Computed values

Compound; Symmetry; Method; Relative total energy (P43212 phase taken as zero) [meV per atom]
diamond cubic Si; Fd-3m; PET-MAD-S 1.6 (machine-learned potential); -245.6